ordered InTe0.5Se0.5 (R3m); HSEsol; optical dielectric constant: 7.68; minimum optical phonon frequency at q = 0: 38 cm^-1; highest phonon frequency at Γ with the non-analytical term correction: 218 cm^-1
Hf2ON2 (P1); r²SCANh; optical dielectric constant: 6.12; minimum optical phonon frequency at q = 0: 98 cm^-1; highest phonon frequency at Γ with the non-analytical term correction: 812 cm^-1
AgCdAlTe3 (C222); r²SCANh; optical dielectric constant: 7.09; minimum optical phonon frequency at q = 0: 32 cm^-1; highest phonon frequency at Γ with the non-analytical term correction: 334 cm^-1
SnAg2SeS2 (Cmc2_1); DFT (r2SCAN); optical dielectric constant: 8.67
CdAg2GeSe4 (Pc); DFT (r2SCAN); optical dielectric constant: 7.94
NaO3 (Imm2); HSE06, on the structure from r²SCAN; optical dielectric constant: 2.32
ErLi3I6 (C2); DFT (r2SCAN); optical dielectric constant: 3.98
CsK2HoP2O8 (P-3m1); DFT (r2SCAN); optical dielectric constant: 2.69; minimum optical phonon frequency at q = 0: 55 cm^-1; highest phonon frequency at Γ with the non-analytical term correction: 1173 cm^-1